[r2SCAN+rVV10] Cu monomer on Al(111) with a quarter of the first-layer atoms replaced by Ir (remark: this method missed its lab check on metal adatoms; a lower site may have been missed; probably depends on the cell's size; the added element's arrangement is assumed; one such structure, met by chance): ΔE_ads relative to the free atom, after incorporation into or rearrangement of the surface = -5.617 eV